Calculated properties

r²SCAN+rVV10 predicts that C30H36Cl4Mn2N6 [P-1, No. 2] has a hole mass 8° off the a-axis of 18 mₑ.
r2SCAN predicts that InHf4C2Te [P-6m2, No. 187] has a L* of 73, an a* of 0.00, a b* value of 5 and a chroma (C*ab) of 5.
r2SCAN predicts that Ru-99 Moessbauer spectrometry of RuZrSc3 [C2/m, No. 12] has an isomer shift at Ru nuclei with respect to a metallic Ru absorber of 0.06 mm/s, a nuclear quadrupole coupling constant of ruthenium of 0.42 mm/s, a Vzz at the Ru nucleus of 5.36 ×10²¹ V/m² and a ηQ(Ru) of 0.46.
r²SCAN+rVV10 predicts that SnBi [C2/m] has a width of the photon-energy range with hyperbolic dispersion of 0.00 eV and an average interband dielectric loss factor ε″ over the 800–2500 nm band of 60.
r2SCAN predicts that SrRh12Si6 [R-3m] (remark: metallic, and in good metals electrons carry most of the heat) has a Pugh's ductility index (B/G) of 2.82, a longitudinal speed of sound of 5.39 km/s, a S-wave velocity VS of 2.64 km/s, a Debye sound velocity vD of 2.97 km/s, a Debye temperature of 357 K and a minimum lattice thermal conductivity κ_min of 0.97 W m-1 K-1.
r2SCAN predicts that In2Zn4Y3 [C2/m, No. 12] has a 4d-projected electron count per Y site in the occupied bands of 2.4, an occupied Y 4d band center relative to the Fermi level of -1.95 eV, a 3d-projected electron count per Zn site in the occupied bands of 9.9, an occupied Zn 3d band center relative to the Fermi level of -7.36 eV, a 5s-projected electron count per In site in the occupied bands of 1.3 and an occupied In 5s band center relative to the Fermi level of -6.04 eV.
r2SCAN gives Fe2LaB2 [I4/mmm, No. 139] (remark: metallic, and in good metals electrons carry most of the heat) a Pugh's ductility index (B/G) of 1.98, a longitudinal speed of sound of 5.74 km/s, a S-wave velocity VS of 3.15 km/s, a Debye sound velocity vD of 3.51 km/s, a Debye temperature of 437 K and a minimum lattice thermal conductivity κ_min of 1.2 W m-1 K-1.
r2SCAN predicts that Sc5Ru6Si [Immm] has an intraband plasma frequency of 4.10 eV, a root mean square (RMS) electron velocity on the Fermi surface of 4.47 ×10⁵ m/s, a product of resistivity and mean free path of 14.3 ×10⁻¹⁶ Ω m², a lowest Drude plasma frequency of 3.00 eV, a maximum plasma frequency of 5.63 eV and a product of bulk resistivity and mean free path (ρ0λ) along the optimal axis of 8.24 ×10⁻¹⁶ Ω m².